First-principles data

At the PBE linear response level, Fe5Sn [F-43m] (transition: Curie) shows a Weiss temperature from linear-response exchange parameters of 1248 K and a magnon bandwidth from linear-response theory of 438 meV.
At the PBE linear response level, trigonal Bi8Cu2Mn7 [No. 164] (transition: Curie) shows a Weiss temperature from linear-response exchange parameters of 645 K and a magnon bandwidth from linear-response theory of 135 meV.
At the r²SCAN linear response level, SrNi4O5 [R-3m] (transition: Néel) shows a Weiss temperature from linear-response exchange parameters of -321 K, a magnon bandwidth from linear-response theory of 177 meV and a linear-response magnon speed of 38.5 km s⁻¹.